First-principles data

WC run on C₄H₇I₂NS₂ (space group Cc) finished: hole mass (harmonic mean over directions) = 3.823 m_e
SCAN run on MgTiIrGa (space group F4̄3m) finished: hole mass (harmonic mean over directions) = 0.671 m_e
PBEsol run on BaSrTl₂I₆ (space group R3) finished: hole mass (harmonic mean over directions) = 0.890 m_e, shear modulus (Hill average) = 2.85 GPa, Young's modulus (Hill average) = 8.04 GPa, elastic constant C11 = 20.86 GPa, elastic constant C12 = 15.99 GPa
LDA run on GaBN2 (space group Aem2), at 1 GPa finished: hole mass (harmonic mean over directions) = 1.142 m_e
MS0 run on MgIn₂SiN₄ (space group I4̄2m), +0.8% biaxial strain in the (001) plane finished: hole mass (harmonic mean over directions) = 0.985 m_e
HSE06+D3 run on CBr₄ (space group I4̄2m) (remark: doubtful) finished: hole mass (harmonic mean over directions) = 2.406 m_e
PBEsol+D3(BJ) run on C₇H₈Se (space group P2₁) finished: hole mass (harmonic mean over directions) = 2.966 m_e
r2SCAN+D3(BJ)-ATM run on C₇H₅N (space group Pc) (remark: doubtful) finished: hole mass (harmonic mean over directions) = 6.218 m_e
r2SCAN+D3(BJ) run on WMo₂Se₄Te₂ (space group P3m1) finished: hole mass (harmonic mean over directions) = 0.915 m_e
PBEsol run on IrAuS4 (space group P2/m), +0.75% biaxial strain in the (001) plane finished: hole mass (harmonic mean over directions) = 0.538 m_e, energy relative to the unstrained cell = 1.284 meV/atom, mean in-plane stress, positive in tension = 1.486 GPa
GLLB-SC run on KLiNb₂S₆ (space group R3), +2% biaxial strain in the (10-10) plane finished: hole mass (harmonic mean over directions) = 0.849 m_e
r2SCAN run on B-V₂O₅ finished: hole mass (harmonic mean over directions) = 1.795 m_e
r2SCAN run on Al₅N₃As₂ (space group C2) (remark: doubtful) finished: hole mass (harmonic mean over directions) = 1.393 m_e
r2SCAN+D3(BJ) run on CSe2 (space group Cmce), at 4 GPa (remark: doubtful) finished: hole mass (harmonic mean over directions) = 0.409 m_e
r2SCAN run on ZnWO₄ (space group I4₁/a) finished: hole mass (harmonic mean over directions) = 2.831 m_e
PBEsol run on ferroelectric orthorhombic ZrO₂ finished: hole mass (harmonic mean over directions) = 1.928 m_e